Computed values

substrate-free film of 6 cation layers cut parallel to (10-10) from a wurtzite-type ZnO crystal (P63mc), 2 by 1 cell, each surface having taken up 1 H2O for every 34 Å² / r2SCAN+rVV10 (remark: not checked against measurements) / diagonal component of the surface stress tensor along the 6.46 Å cell edge (tension positive): -0.33 N/m / surface stress component perpendicular to the 6.46 Å axis (positive in tension): 0.11 N/m / unsigned shear surface stress along the cell's 6.46 Å side: 0.00 N/m